Simulation summary

C6H2F4O2 (P21/c), at 1.5 GPa by r2SCAN+rVV10 => mean electron mass 0.59 m_e
Pb2Cd3SnS6 (P3m1) by PBEsol => onset of strong absorption (10 per μm) 1.344 eV, reflectance at 589 nm 45.63 %, refractive index at 589 nm 4.481, extinction coefficient at 589 nm 1.711, refractive index at 193 nm 1.234, extinction coefficient at 193 nm 1.685
C6H2I4 (P21/c) by DD-RSH-CAM => theoretical smallest direct gap 4.281 eV
AgRhSe2 (R-3m) by LDA => density of states within about 0.2 eV of the Fermi level 0.366 states/eV per atom, mean Fermi velocity 3.135 10⁵ m/s
CoFe2Zn (P4mm) by PBEsol+SOC => density of states within about 0.2 eV of the Fermi level 0.995 states/eV per atom, largest spin moment on one atom 2.471 μB, largest orbital moment on one atom, in size 0.080 μB
Li2HgSiS2Se2 (Fmm2) by HSE06 => volume 22.3 Å³/atom
LaCrCl2F4 (I4/mmm), (001) biaxial strain, ε = +2% by HSE06 => net moment 0.38 μB/atom
Ba2CoCuN2 (Pmmm) by MACE-MPA-0 (machine-learned potential) => energy of formation -0.33 eV/atom